According to RPBE, Ru<sub>5</sub>Ir<sub>3</sub>Ag<sub>2</sub> [Cmmm] has a total magnetic moment per atom of 0.2 μB/atom.

At the DFT-PBEsol level, Ga<sub>5</sub>AlN<sub>6</sub> [P3m1] (+2.4% biaxial strain in the (0001) plane) shows an atomic volume of 12 Å³/atom.